Computed values

SnSb4Te7 in P-3m1 / optB86b-vdW / crystal density: 6.39 g/cm³ / DOS(EF): 0.001 per eV per atom
Ge2As2Se5 in P-3m1, start: r²SCAN / G0W0 from r2SCAN / minimum direct gap from r²SCAN-based G₀W₀: 0.63 eV / difference between the direct and fundamental band gaps (G0W0 from r2SCAN): 0.00 eV